crystal & system & method & remark & dopant segregation energy referenced to the central layers of the film (negative values favour segregation) [eV per Al] \\
\hline
a free-standing (001) film of 6 cation layers cut from polar orthorhombic (Pca21) HfO2 & polar axis c, 1×2 cell, with 2 × (OH⁻ added on the positive face and H⁺ added on the negative face), doped with 2 Al for Hf and 1 O vacancy per 52 Å² cell, dopants in the outermost cation layer at the polarization's negative face & r2SCAN+rVV10 & this method missed its lab check; the doped film is only metastable with the dopants in the middle & -1.135 \\